Simulation summary

1. a 2-atom W cluster on bare GaN(10-10), unreacted with the surface: r²SCAN+rVV10 (remark: this method missed its lab check; rests on an intact structure that is metastable against reacting with the surface) energy of the heaped or upright form less the flat-lying form 2.39 eV
2. antimony cluster (n = 4) on a monolayer WS2 support, no chemical reaction with the support: rev-vdW-DF2 (remark: the same calculation in r2SCAN+rVV10 missed its lab check; the flat form isn't level) energy of the heaped or upright form less the flat-lying form -1.72 eV
3. 2-atom gold cluster adsorbed on θ-TaN(0001) whose next N sites are all filled by NH, no chemical reaction with the support: r²SCAN+rVV10 (remark: this method missed its lab check; the slab's magnetism may be an artefact; an idealized termination) energy of the heaped or upright form less the flat-lying form -0.36 eV
4. Ag_2 on clean MgO(100), no chemical reaction with the support: rev-vdW-DF2 (remark: the same calculation in r2SCAN+rVV10 missed its lab check) energy of the heaped or upright form less the flat-lying form -0.18 eV
5. 3-atom Ag cluster on the Cu(111) surface, no chemical reaction with the support: r²SCAN+rVV10 (remark: this method missed its lab check) energy of the heaped or upright form less the flat-lying form 1.04 eV
6. W3 on S-deficient monolayer MoS2 (freestanding, one S vacancy per 16 top S sites), no chemical reaction with the support: rev-vdW-DF2 (remark: the same calculation in r2SCAN+rVV10 missed its lab check; rests on an intact structure that is metastable against reacting with the surface; the flat form isn't level) energy of the heaped or upright form less the flat-lying form 0.58 eV
7. a 5-atom Mo cluster on Mo(110), unreacted with the surface: DFT-PBEsol (remark: the same calculation in r2SCAN+rVV10 missed its lab check) energy of the heaped or upright form less the flat-lying form 1.56 eV
8. a 5-atom Mn cluster on bare TiN(100), unreacted with the surface: DFT-PBEsol (remark: the same calculation in r2SCAN+rVV10 missed its lab check) energy of the heaped or upright form less the flat-lying form -0.50 eV
9. magnesium cluster (n = 6) on a monolayer WSe2 support, no chemical reaction with the support: r²SCAN+rVV10 (remark: this method missed its lab check; rests on an intact structure that is metastable against reacting with the surface) energy of the heaped or upright form less the flat-lying form 0.07 eV
10. Fe_4 on clean monoclinic HfO2(-111), no chemical reaction with the support: r²SCAN+rVV10 (remark: this method missed its lab check) energy of the heaped or upright form less the flat-lying form 0.01 eV
11. a 4-atom Ag cluster on bare α-Al2O3(0001), unreacted with the surface: DFT-PBEsol (remark: the same calculation in r2SCAN+rVV10 missed its lab check; the flat form isn't level) energy of the heaped or upright form less the flat-lying form 0.51 eV
12. Ag 2-atom cluster on dimerized Si(100)-(2×1) carrying a single H on every dimer atom, no chemical reaction with the support: DFT-PBEsol (remark: the same calculation in r2SCAN+rVV10 missed its lab check) energy of the heaped or upright form less the flat-lying form 0.43 eV
13. Ni_2 adsorbed on a 2D h-BN monolayer, no chemical reaction with the support: rev-vdW-DF2 (remark: the same calculation in r2SCAN+rVV10 missed its lab check) energy of the heaped or upright form less the flat-lying form -0.15 eV
14. 4-atom Ir cluster on the Ru(0001) surface, no chemical reaction with the support: r²SCAN+rVV10 (remark: this method missed its lab check; a larger cell may hold a lower, longer shape) energy of the heaped or upright form less the flat-lying form 1.19 eV
15. 2-atom Cu cluster on bare Si0.5Ge0.5(100), with buckled dimers (p(2×2)), no chemical reaction with the support: DFT-PBEsol (remark: the same calculation in r2SCAN+rVV10 missed its lab check; an atom lies within the surface) energy of the heaped or upright form less the flat-lying form -0.04 eV
16. 6-atom Au nanocluster on the clean (10-10) face of wurtzite-type ZnO, no chemical reaction with the support: HSE06+D3(BJ)//r²SCAN+rVV10 (remark: the same calculation in r2SCAN+rVV10 missed its lab check; a larger cell may hold a lower, longer shape) energy of the heaped or upright form less the flat-lying form -0.20 eV
17. cluster of 6 Au atoms on α-cristobalite SiO2(101) with 4.9 surface F per nm², no chemical reaction with the support: HSE06+D3(BJ)//r²SCAN+rVV10 (remark: the same calculation in r2SCAN+rVV10 missed its lab check; the flat form isn't level) energy of the heaped or upright form less the flat-lying form 0.06 eV
18. a 6-atom Sb cluster on bare β-Mo2N(001), unreacted with the surface: DFT-PBEsol (remark: the same calculation in r2SCAN+rVV10 missed its lab check) energy of the heaped or upright form less the flat-lying form 1.63 eV
19. Rh_5 on clean TiC(100), no chemical reaction with the support: DFT-PBEsol (remark: the same calculation in r2SCAN+rVV10 missed its lab check; a larger cell may hold a lower, longer shape; rests on an intact structure that is metastable against reacting with the surface) energy of the heaped or upright form less the flat-lying form 0.58 eV
20. a 6-atom W cluster on Ti(0001), unreacted with the surface: DFT-PBEsol (remark: the same calculation in r2SCAN+rVV10 missed its lab check; rests on an intact structure that is metastable against reacting with the surface; the program warned about an electronic state; the slab's magnetism may be an artefact) energy of the heaped or upright form less the flat-lying form 0.47 eV
21. a 3-atom Ru cluster on bare TaC(100), unreacted with the surface: RPBE (remark: the same calculation in r2SCAN+rVV10 missed its lab check) energy of the heaped or upright form less the flat-lying form 1.65 eV
22. Ru_5 on clean NiAl(110), no chemical reaction with the support: r²SCAN+rVV10 (remark: this method missed its lab check; its magnetic state differs between methods) energy of the heaped or upright form less the flat-lying form 0.83 eV
23. titanium cluster (n = 3) on a graphene support, no chemical reaction with the support: DFT-PBEsol (remark: the same calculation in r2SCAN+rVV10 missed its lab check) energy of the heaped or upright form less the flat-lying form 1.22 eV
24. cluster of 3 Au atoms on the clean β-Si3N4(0001) surface, no chemical reaction with the support: rev-vdW-DF2 (remark: the same calculation in r2SCAN+rVV10 missed its lab check; the surface is metastable, as it has a lower form; the flat form isn't level) energy of the heaped or upright form less the flat-lying form 0.73 eV
25. 5-atom Mo cluster on bare CoSi2(111), ending in a Si-Co-Si trilayer, no chemical reaction with the support: r²SCAN+rVV10 (remark: this method missed its lab check; a larger cell may hold a lower, longer shape; rests on an intact structure that is metastable against reacting with the surface; the flat form isn't level) energy of the heaped or upright form less the flat-lying form -0.07 eV
26. a 3-atom Au cluster on bare AlN(10-10), unreacted with the surface: r²SCAN+rVV10 (remark: this method missed its lab check) energy of the heaped or upright form less the flat-lying form 0.64 eV
27. Cu_4 cluster supported on bare rutile TiO2(110), no chemical reaction with the support: rev-vdW-DF2 (remark: the same calculation in r2SCAN+rVV10 missed its lab check; the program warned about an electronic state; depends on the slab's thickness) energy of the heaped or upright form less the flat-lying form 0.00 eV
28. Sn_5 on clean tetragonal W2N(001) (β-Mo2N structure), no chemical reaction with the support: DFT-PBEsol (remark: the same calculation in r2SCAN+rVV10 missed its lab check; the surface is metastable, as it has a lower form; the flat form isn't level) energy of the heaped or upright form less the flat-lying form 1.13 eV
29. Al_6 on clean Ge(100)-p(2×2) with buckled dimers, no chemical reaction with the support: DFT-PBEsol (remark: the same calculation in r2SCAN+rVV10 missed its lab check; may include a change of the surface itself; an atom lies within the surface; a larger cell may hold a lower, longer shape; the flat form isn't level) energy of the heaped or upright form less the flat-lying form 0.15 eV
30. supported Cu_6 cluster on SiC(0001) (4H polytype, one terminal H on every top Si site), no chemical reaction with the support: rev-vdW-DF2 (remark: the same calculation in r2SCAN+rVV10 missed its lab check; rests on an intact structure that is metastable against reacting with the surface) energy of the heaped or upright form less the flat-lying form -0.62 eV
31. 4-atom Mo cluster on the Ir(111) surface, no chemical reaction with the support: r²SCAN+rVV10 (remark: this method missed its lab check; rests on an intact structure that is metastable against reacting with the surface) energy of the heaped or upright form less the flat-lying form 1.61 eV
32. 6-atom Ag cluster on the Ta(110) surface, no chemical reaction with the support: RPBE (remark: the same calculation in r2SCAN+rVV10 missed its lab check) energy of the heaped or upright form less the flat-lying form 0.91 eV